Calculated properties

formula & case & method & remark & isotropic hyperfine interaction constant of the ¹⁷O nucleus [MHz] & smallest-magnitude principal component of the oxygen-17 hyperfine interaction [MHz] & intermediate-magnitude principal value of the ¹⁷O hyperfine tensor [MHz] & largest-magnitude principal value of the ¹⁷O hyperfine tensor [MHz] \\
\hline
a-InGaZnO (In:Ga:Zn = 1:3:6) & O atom (neighbours Zn at 1.97 Å (which has 4 O), Zn at 1.98 Å (3 O), Zn at 2.03 Å (4 O), In at 2.14 Å (3 O); 3.14 Å from the defect) at an O vacancy holding one H (charge 0; as H on metal; the missing O was bonded to 4 Zn; nearest metals Zn at 1.8 Å, Zn at 2.2 Å, Zn at 2.8 Å, Zn at 2.9 Å and In at 3.4 Å) & DFT-r2SCAN & not checked against measurements; a learned potential made the glass; it may ionize in a larger cell; this form is never the stable one in HSE06 & -123 & -107 & -107 & -154 \\